Computed values

Calculations on the reaction RuCp2 → Ru(C5H5)* + C5H5* (dissociative adsorption) on bare Rh(111) (0.99 nm² cell) with r²SCAN+rVV10 (remark: this method missed its lab check on barriers; a barrierless path may exist; a higher saddle may lie on the way; a lower path may exist; crowded by its periodic images; r2SCAN+rVV10's magnetism here may be an artefact; the saddle covers only a later part of the step; the saddle covers only part of the step; the saddle may be that of another motion) yield a reverse barrier of 0.91 eV.

With HSE06 ΔSCF on r²SCAN geometries, we obtain for an O atom (neighbours Zn at 1.91 Å (which has 4 O), Zn at 2.00 Å (4 O), Zn at 2.01 Å (4 O), In at 2.13 Å (4 O); 2.89 Å from the defect) at an O vacancy (charge 0; the missing O was bonded to 1 In and 2 Zn; nearest metals Zn at 1.4 Å, Zn at 1.7 Å, In at 1.9 Å, Zn at 3.4 Å and Zn at 3.5 Å) in amorphous InZnO_x (In/Zn = 1/1) (remark: not checked against measurements; a learned potential made the glass) a ΔEB(O 1s) with respect to the pristine-film O average of 0.03 eV.

Calculations on Co(La) in hexagonal lanthanum oxide (charge +1, spin 5/2, about C3v symmetry, nucleus: La with 7 O at 2.34 to 2.82 Å, 5.34 Å from the atom with the most spin) with DFT-HSE06 (remark: hardly checked against measurements for such a metal; the isotropic part lacks core polarization) yield an isotropic hyperfine constant a_iso of ¹³⁹La of -0.51 MHz and an anisotropic ¹³⁹La hyperfine coupling constant b (A∥ = a + 2b) of 0.13 MHz.

Calculations on Si2Cl6 adsorbed on Si(111), with one Cl on each top Si atom (coverage 0.87 per nm², intact) with RPBE-D3//r²SCAN+rVV10 (remark: not checked against measurements) yield an adsorbate binding energy Eb (more negative = stronger binding) of -0.32 eV.

With DFT-HSE06, we obtain for interstitial Fe in zinc-blende ZnS (space group F-43m) (remark: a lower state may be missing; less sure for a partly filled d or f shell; the host's gap may be too narrow; this method missed its lab check) a trap level Et − Ev (2+/+) of 1.48 eV, a trap depth Ec − Et (2+/+) of 1.90 eV, a trap level Et − Ev (+/0) of 3.26 eV and a trap depth Ec − Et (+/0) of 0.11 eV.

With optB88-vdW//rev-vdW-DF2, we obtain for the reaction SiI3N(CH3)2* → SiI2N(CH3)2* + I* on Si-terminated HfSi(210) (axes b < c < a) (remark: not checked against measurements; an adsorbate has partly split) a ΔE_rxn (species adsorbed separately) of -1.16 eV.

Calculations on the band of the O-H stretch of hydrogen-bonded OH bonded to Ga and In (one mode per cell) at the reacting site before the step O-H* + MoO2Cl2 → O-MoO2Cl* + HCl on OH-terminated amorphous InGaZnO4 (6.9 OH nm⁻²) (1.2 nm² cell) with rev-vdW-DF2 (remark: such values missed their lab check in r2SCAN+rVV10; one small patch, and a learned potential made the glass) yield a harmonic vibrational wavenumber ν̃ of 3225 cm-1.

Calculations on a Zn atom (bonded to 4 O; 3.76 Å from the defect) at interstitial H (charge -1; as H on metal; nearest metals In at 1.8 Å, In at 1.9 Å, Zn at 2.9 Å, In at 3.0 Å and In at 3.2 Å) in amorphous InZnO_x (In/Zn = 2/1) with HSE06 on r²SCAN geometries (remark: such values missed their lab check; a learned potential made the glass; usually not the lowest form at this charge) yield a ⁶⁷Zn quadrupole coupling constant (C_Q) of 19.2 MHz.

Calculations on the etch step (*Ge)SiH(OH)2 + HF(g) + H2O(g) → *GeH + H2O(g) + SiHF(OH)2(g) (HF breaking the last Si-Ge back bond, with H2O as the proton's relay) on slab of Ge(111) whose top-layer atoms are each capped with one H (1.25 nm² cell) with r²SCAN+rVV10 yield a r(Ge–H) (newly formed bond, product) of 1.54 Å.

With rev-vdW-DF2, we obtain for the reaction Si2Cl6* → 2 SiCl3* on Si-terminated IrSi(011) (axes b < a < c) precovered with 19.1 Ir per nm² (1.57 nm² cell) (remark: DFT didn't follow the whole path; the saddle is mainly another motion than the bond's breaking) a breaking Si–Si bond length in the transition state of 2.44 Å, a TS imaginary mode frequency with a frozen slab (absolute value) of 54 cm-1, a Q_ads^TS (Bader, net) of -0.05 e and a ZPVE correction to the forward barrier height of -0.02 eV.

Calculations on the gas-phase dissociative ionization e⁻ + MnCp(CO)2(N2) → MnCp(CO)2 + N2⁺ + 2 e⁻ with PBE0-D3(BJ)//ωB97X-D3(BJ) (remark: the double hybrid and the other functionals disagree; a ground state's spin is unsure) yield a thermochemical threshold at 0 K of 16.62 eV.

With HSE06-D3(BJ)//r²SCAN+rVV10, we obtain for the ligand transfer F* + CF3COOH → CF3COO* + HF, which hands CF3COO to a top Si atom (originally bonded to 3 O and 1 F) on alpha-cristobalite SiO2 (101) surface bearing 4.9 F per square nanometre (1.63 nm² cell) (remark: r2SCAN+rVV10 missed its lab check on barriers) an activation energy Ea, referenced to the adsorbed state of 1.23 eV, a transition state energy with respect to the separated reactants of 0.80 eV, an activation energy of the reverse reaction, measured from the adsorbed products of 0.09 eV and an overall barrier including desorption (largest rise from any state to a later one) of 1.23 eV.